Computed values

Crystal & Case & Method & Remark & Change in ionisation energy from the bare film (from the bulk band edge, mean of both faces) [eV] \\
\hline
free-standing (101) slab of polar orthorhombic (Pca21) ZrO2 with 8 cation layers & P along [001], double-sided H2O adsorption (4 per face) with 1 H⁺ removed at P+ and re-adsorbed at P−, all per 37 Å² cell & one-shot HSE06 on r2SCAN+rVV10 orbitals and geometries & not checked against measurements; some molecules are loosely bound and turn easily; sensitive to the arrangement of H & -1.03 \\